Calculated properties

[MS2] ordered Ge0.25Sn0.625Si0.125 (Cmm2, #35), +1.5% (001) biaxial strain: DOS near EF (about ±0.2 eV) = 0.092 states/eV per atom
[r²SCAN+SOC] ZnIr3 (I4/mmm, #139): DOS near EF (about ±0.2 eV) = 0.547 states/eV per atom, Fermi-surface average of vF = 4.281 10⁵ m/s
[DFT-HSE06] ordered Mg1.5Zn0.5CuSi (P3m1, #156): DOS near EF (about ±0.2 eV) = 0.266 states/eV per atom
[r²SCAN+rVV10] CMo2 (P-3m1), -0.75% biaxial strain in the (10-10) plane: DOS near EF (about ±0.2 eV) = 0.452 states/eV per atom, Fermi-surface average of vF = 6.657 10⁵ m/s, ΔE vs. the undeformed cell = 2.592 meV/atom, mean in-plane stress (negative in compression) = -4.495 GPa